| compound | space group | case | method | calculated band gap [eV] | experimental value |
|---|---|---|---|---|---|
| CaF2 | - | film with its surfaces parallel to the (010) planes, ca. 8 Å thick, outermost fluorine exchanged for hydrogen | DFT-PBE | 3.2 | - |
| Li2FCl | P3m1, No. 156 | (11-20) surface, 7.1 Å thick layer | RPBE | 5.6 | - |
| SnZn2GeO6 | R3, No. 146 | - | DFT (r2SCAN) | 2.2 | - |
| MgZnO2 | R-3m | (11-20) surface, 4.5 Å film | HSE06@PBE | 2.0 | Mg0.5Zn0.5O (alloy): band gap = 4.5 eV (film) |
| SnSSe | - | freestanding sheet | revPBE | 1.0 | - |
| SnSi2Ge3 | P3m1, No. 156 | (11-20) surface, 4.0 Å slab, dangling bonds saturated with H | hybrid DFT (HSE06) | 2.7 | - |
| ordered Mg0.5Zn0.5Cl2 | C2/m, No. 12 | freestanding sheet, 1L nanosheet | PBE+D3(BJ) | 4.6 | - |
| CdI2-type HfS2 | - | freestanding sheet, layer count 4 | hybrid DFT (HSE06) | 1.9 | bulk HfS2 (P-3m1): band gap = 1.96 eV (indirect) |
| B1 CdO | - | (001) surface, 14.1 Å thick layer | WC | 0.0 | bulk CdO (Fm-3m): optical gap = 2.2 eV |
| FeSi-type OsSi | - | - | hybrid DFT (HSE06) | 1.2 | band gap = 0.34 eV (direct) |
| CuPt-ordered Ga0.5Al0.5As | R3m, No. 160 | (11-20) surface, 8.0 Å thick layer | hybrid DFT (HSE06) | 1.7 | - |
| orthorhombic SnCd2O4 | - | - | DFT (r2SCAN) | 1.1 | - |